Calculated properties

LDA gives the (100) surface of HfCoNiSi2 in P4/nmm (7.4 Å film) a density of states within about 0.2 eV of the Fermi energy of 0.768 states/eV per atom. LDA gives the (11-20) surface of ferroelectric LiNbO3 in R3c (5.2 Å film) an ionization energy of 6.51 eV. r2SCAN predicts that monoclinic Sn₂TiSiO₈ in C2/m, monoclinic (remark: doubtful) has a m_e* of 1.90 m_0. PBE gives the Zn(Al) defect in monoclinic GaAlO₃ (doped with 25% zinc) a lattice constant a of 12.46 angstrom, a lattice parameter b of 3.054 angstrom, a c lattice constant of 5.788 angstrom, an avg. dopant–NN distance (4 neighbors) of 1.936 angstrom and a per-atom volume change ΔV/V_0 of 2.770 %. HSE06@PBE predicts that the (112̄0) surface plane of wurtzite GaAs (d_slab = 4.1 Å) has a computed band gap E_g of 2.44 eV. Experimentally, bulk GaAs (phase not stated) has a band gap of 1.4 eV (n+ layer, rounded value). PBEsol predicts that the neutral Va(O) defect (next to 1 Al) in hexagonal AlGaIn₂O₆ in P6̄m2, hexagonal (30-atom supercell, elemental reference states) has an E_f of 4.71 eV. RPBE predicts that the neutral Si(Li) defect (11-fold site) in rhombohedral Li₂Si in R3̄m, rhombohedral (supercell of 24 atoms) has a density of states within about 0.4 eV of the Fermi energy of 0.259 states/eV per atom. LDA predicts that the (110) surface plane of cubic KCsSiF₆ in F4̄3m, cubic (d_slab = 12.1 Å) (remark: doubtful: it includes the strain energy of another functional's geometry) has a γ_surf of 0.23 J/m^2.